r2SCAN+rVV10 gives a-SiBPOx (Si:B:P = 57:25:18) (remark: a learned potential made the glass) a density of 2.186 g/cm³, a Young's modulus of 49.368 GPa, a mean coordination of the cations of 3.785, a mean bond length of 1.555 Å and a formation energy of -2.719 eV/atom.
r2SCAN+rVV10 gives a-ZrHfMgOx (Zr:Hf:Mg = 45:36:19) (remark: a learned potential made the glass) a density of 6.73 g/cm³.
r2SCAN+rVV10 gives a-Ge–As–Se (45 at.% Ge, 6 at.% As and 49 at.% Se) (remark: a learned potential made the glass) a density of 4.66 g/cm³.
a learned potential gives a-SiLaOx (Si:La = 74:26) a density of 3.324 g/cm³, a number density of 66.204 atoms/nm³ and a mean coordination of the cations of 4.724.